Calculated properties

Compound, Space group, Theory, Result, measured
clinoenstatite (MgSiO3), -, r2SCAN, average linear thermal expansion coefficient at 100 K 3.3 ppm/°C; average linear thermal expansion coefficient at 200 K 6.8 ppm/°C; average linear thermal expansion coefficient at 300 K 8.5 ppm/°C; average linear thermal expansion coefficient at 400 K 9.4 ppm/°C; average linear thermal expansion coefficient at 500 K 10.0 ppm/°C; average linear thermal expansion coefficient at 700 K 10.6 ppm/°C, "linear thermal expansion coefficient 13.5 10⁻⁶/K (clinoenstatite, mean up to 1000 C, approximate)"
Y3TaO7, C2221, r2SCAN, average linear thermal expansion coefficient at 1300 K 5.7 ppm/°C, -
Heusler GaHfNi2, -, r2SCAN, average linear thermal expansion coefficient at 1000 K 12.8 ppm/°C; average linear thermal expansion coefficient at 1300 K 12.9 ppm/°C, -
cation-ordered wurtzite WZn3N4, -, r2SCAN, average linear thermal expansion coefficient at 100 K 1.5 ppm/°C; average linear thermal expansion coefficient at 200 K 3.9 ppm/°C; average linear thermal expansion coefficient at 300 K 5.3 ppm/°C; average linear thermal expansion coefficient at 400 K 6.1 ppm/°C; average linear thermal expansion coefficient at 500 K 6.5 ppm/°C; average linear thermal expansion coefficient at 700 K 6.9 ppm/°C, -
CoV3, Pm-3n, r2SCAN, average linear thermal expansion coefficient at 1000 K 7.7 ppm/°C; average linear thermal expansion coefficient at 1300 K 7.8 ppm/°C, -
Nb10Si6C, P-31m, r2SCAN, average linear thermal expansion coefficient at 100 K 3.1 ppm/°C; average linear thermal expansion coefficient at 200 K 5.4 ppm/°C; average linear thermal expansion coefficient at 300 K 6.3 ppm/°C; average linear thermal expansion coefficient at 400 K 6.7 ppm/°C; average linear thermal expansion coefficient at 500 K 6.9 ppm/°C; average linear thermal expansion coefficient at 700 K 7.1 ppm/°C, -